amorphous Si<sub>22.2</sub>K<sub>12.9</sub>Na<sub>9.3</sub>O<sub>55.6</sub> by r²SCAN+rVV10 (remark: a learned potential made the glass; this method failed its lab check; its conductivities tend to be low) => k<sub>AF</sub> (T = 300 K) 0.600 W/m·K, thermal diffusivity D at T = 300 K 0.327 mm²/s
amorphous SiN<sub>0.37</sub> (2.443 g/cm3) by r²SCAN+rVV10 (remark: a learned potential made the glass; this method failed its lab check; its conductivities tend to be low) => k<sub>AF</sub> (T = 300 K) 0.808 W/m·K, thermal diffusivity D at T = 300 K 0.459 mm²/s
amorphous Si<sub>21.2</sub>P<sub>6.8</sub>Zn<sub>6.2</sub>O<sub>65.8</sub> by r²SCAN+rVV10 (remark: a learned potential made the glass; this method failed its lab check; its conductivities tend to be low) => k<sub>AF</sub> (T = 300 K) 0.751 W/m·K, thermal diffusivity D at T = 300 K 0.416 mm²/s
amorphous tin-antimony-selenium (15 at.% Sn, 33 at.% Sb and 52 at.% Se) by r²SCAN+rVV10 (remark: a learned potential made the glass; this method failed its lab check; its conductivities tend to be low) => k<sub>AF</sub> (T = 300 K) 0.195 W/m·K, thermal diffusivity D at T = 300 K 0.145 mm²/s
amorphous Si<sub>13.2</sub>Al<sub>9.8</sub>Sr<sub>9.8</sub>Zr<sub>9.8</sub>O<sub>32.2</sub>N<sub>25.3</sub> by r²SCAN+rVV10 (remark: a learned potential made the glass; this method failed its lab check; its conductivities tend to be low) => k<sub>AF</sub> (T = 300 K) 0.755 W/m·K, thermal diffusivity D at T = 300 K 0.363 mm²/s
amorphous (Sn<sub>0.5</sub>Si<sub>0.3</sub>Ge<sub>0.2</sub>)O<sub>2</sub> by r²SCAN+rVV10 (remark: a learned potential made the glass; this method failed its lab check; its conductivities tend to be low) => k<sub>AF</sub> (T = 300 K) 0.612 W/m·K, thermal diffusivity D at T = 300 K 0.285 mm²/s
amorphous Si<sub>29.6</sub>Y<sub>11.5</sub>O<sub>23.5</sub>N<sub>35.3</sub> by r²SCAN+rVV10 (remark: a learned potential made the glass; this method failed its lab check; its conductivities tend to be low) => k<sub>AF</sub> (T = 300 K) 0.899 W/m·K, thermal diffusivity D at T = 300 K 0.441 mm²/s
amorphous B<sub>0.086</sub>C<sub>0.914</sub>:H (19 at.% H, 2.886 g/cm3) by r²SCAN+rVV10 (remark: a learned potential made the glass; the glass is under strong stress; this method failed its lab check; its conductivities tend to be low) => k<sub>AF</sub> (T = 300 K) 2.07 W/m·K, thermal diffusivity D at T = 300 K 1.01 mm²/s
amorphous Hf<sub>20.5</sub>Zr<sub>7.6</sub>Y<sub>5.7</sub>Si<sub>4.2</sub>O<sub>40.4</sub>N<sub>21.7</sub> by r²SCAN+rVV10 (remark: a learned potential made the glass; this method failed its lab check; its conductivities tend to be low) => k<sub>AF</sub> (T = 300 K) 0.800 W/m·K, thermal diffusivity D at T = 300 K 0.337 mm²/s
amorphous Hf<sub>25</sub>Si<sub>6.4</sub>Al<sub>2.4</sub>O<sub>66.3</sub> by r²SCAN+rVV10 (remark: a learned potential made the glass; this method failed its lab check; its conductivities tend to be low) => k<sub>AF</sub> (T = 300 K) 0.706 W/m·K, thermal diffusivity D at T = 300 K 0.304 mm²/s
amorphous La54Hf46 oxide by r²SCAN+rVV10 (remark: a learned potential made the glass; this method failed its lab check; its conductivities tend to be low) => k<sub>AF</sub> (T = 300 K) 0.735 W/m·K, thermal diffusivity D at T = 300 K 0.331 mm²/s
amorphous Ta<sub>14.2</sub>Ti<sub>11.8</sub>Ge<sub>5</sub>O<sub>69</sub> by r²SCAN+rVV10 (remark: a learned potential made the glass; this method failed its lab check; its conductivities tend to be low) => k<sub>AF</sub> (T = 300 K) 0.752 W/m·K, thermal diffusivity D at T = 300 K 0.332 mm²/s
amorphous Hf<sub>16.5</sub>Zr<sub>8.4</sub>Si<sub>6.6</sub>Al<sub>5.1</sub>O<sub>48.8</sub>N<sub>14.6</sub> by r²SCAN+rVV10 (remark: a learned potential made the glass; this method failed its lab check; its conductivities tend to be low) => k<sub>AF</sub> (T = 300 K) 0.799 W/m·K, thermal diffusivity D at T = 300 K 0.333 mm²/s
amorphous Si75Zr25 oxynitride with 40% N by r²SCAN+rVV10 (remark: a learned potential made the glass; this method failed its lab check; its conductivities tend to be low) => k<sub>AF</sub> (T = 300 K) 0.893 W/m·K, thermal diffusivity D at T = 300 K 0.443 mm²/s
amorphous Si<sub>20.3</sub>Na<sub>10</sub>Zr<sub>4.6</sub>Ti<sub>3.4</sub>O<sub>61.7</sub> by r²SCAN+rVV10 (remark: a learned potential made the glass; this method failed its lab check; its conductivities tend to be low) => k<sub>AF</sub> (T = 300 K) 0.725 W/m·K, thermal diffusivity D at T = 300 K 0.368 mm²/s
amorphous Si<sub>25.5</sub>Na<sub>8.2</sub>Li<sub>7.4</sub>O<sub>58.8</sub> by r²SCAN+rVV10 (remark: a learned potential made the glass; this method failed its lab check; its conductivities tend to be low) => k<sub>AF</sub> (T = 300 K) 0.855 W/m·K, thermal diffusivity D at T = 300 K 0.438 mm²/s
amorphous Si<sub>0.134</sub>B<sub>0.866</sub>:H (33 at.% H, 1.526 g/cm3) by r²SCAN+rVV10 (remark: a learned potential made the glass; this method failed its lab check; its conductivities tend to be low) => k<sub>AF</sub> (T = 300 K) 0.404 W/m·K, thermal diffusivity D at T = 300 K 0.221 mm²/s
amorphous SiC<sub>0.27</sub>N<sub>0.081</sub> (2.515 g/cm3) by r²SCAN+rVV10 (remark: a learned potential made the glass; this method failed its lab check; its conductivities tend to be low) => k<sub>AF</sub> (T = 300 K) 0.776 W/m·K, thermal diffusivity D at T = 300 K 0.420 mm²/s
amorphous Si<sub>26.2</sub>B<sub>4.1</sub>Zr<sub>3.7</sub>O<sub>66</sub> by r²SCAN+rVV10 (remark: a learned potential made the glass; this method failed its lab check; its conductivities tend to be low) => k<sub>AF</sub> (T = 300 K) 0.819 W/m·K, thermal diffusivity D at T = 300 K 0.474 mm²/s
amorphous La50Hf40Bi10 oxide by r²SCAN+rVV10 (remark: a learned potential made the glass; this method failed its lab check; its conductivities tend to be low) => k<sub>AF</sub> (T = 300 K) 0.714 W/m·K, thermal diffusivity D at T = 300 K 0.320 mm²/s
amorphous Zn<sub>30.4</sub>Al<sub>15.7</sub>O<sub>53.9</sub> by r²SCAN+rVV10 (remark: a learned potential made the glass; this method failed its lab check; its conductivities tend to be low) => k<sub>AF</sub> (T = 300 K) 0.782 W/m·K, thermal diffusivity D at T = 300 K 0.305 mm²/s
amorphous Si<sub>19.8</sub>Al<sub>18.3</sub>O<sub>52.1</sub>N<sub>9.9</sub> by r²SCAN+rVV10 (remark: a learned potential made the glass; this method failed its lab check; its conductivities tend to be low) => k<sub>AF</sub> (T = 300 K) 1.15 W/m·K, thermal diffusivity D at T = 300 K 0.544 mm²/s
amorphous Al<sub>19.7</sub>Lu<sub>8</sub>Hf<sub>6.8</sub>Si<sub>3.4</sub>O<sub>62</sub> by r²SCAN+rVV10 (remark: a learned potential made the glass; this method failed its lab check; its conductivities tend to be low) => k<sub>AF</sub> (T = 300 K) 0.839 W/m·K, thermal diffusivity D at T = 300 K 0.354 mm²/s
amorphous Hf<sub>24.6</sub>Y<sub>10.5</sub>O<sub>64.9</sub> by r²SCAN+rVV10 (remark: a learned potential made the glass; this method failed its lab check; its conductivities tend to be low) => k<sub>AF</sub> (T = 300 K) 0.855 W/m·K, thermal diffusivity D at T = 300 K 0.344 mm²/s